First-principles data

At the PBE+D3 level, LuGa2AlO6 [R3] (R3 order with 100% unlike pairs) (remark: doubtful: it includes the strain energy of another functional's geometry) shows a total energy minus that of the R3 configuration in which 46% of pairs are unlike of 1.287 meV/atom.

According to MACE-MPA-0 (machine-learned potential), SnGe2Se3 [Cm] has a heat of formation of -0.28 eV atom⁻¹.

According to r²SCAN, CsMn2Ta3O10 [P4/mmm] has a magnetic moment per atom of 0.62 μ_B/atom.

According to PBEsol, hexagonal CoNi [P63/mmc, No. 194] (on the lattice of CoCu) has a magnetic moment per atom of 1.17 μ_B/atom. Experiment gives unstrained CoNi (Fm-3m) a saturation moment per atom of 1.2 μB (extrapolated to 0 K and infinite field, magnetic induction).

According to PBEsol, monoclinic InGa2AsSb2 [Cm, No. 8] (+0.8% uniaxial strain along [100]) has a strain energy per atom of 0.465 meV/atom and a σ_uniaxial (tensile > 0) of 0.701 GPa.

At the LAK level, monoclinic W3TaGeSi7 [Cm, No. 8] shows a density of states within about 0.4 eV of the Fermi energy of 0.191 states/eV per atom.

At the PBEsol level, a freestanding sheet of ordered InTe0.25Se0.625S0.125 (+1.5% uniaxial strain in its plane, at right angles to a shortest lattice vector) shows an ionization potential (IP) of 5.78 eV.

According to SevenNet-l3i5+D3(BJ) (machine-learned potential), tetragonal ordered Hf0.25Zr0.5Ti0.25O2 [I-42m, No. 121] (+3% uniaxial strain along [100]) has a strain energy per atom of 8.332 meV/atom and a σ_uniaxial (tensile > 0) of 8.129 GPa.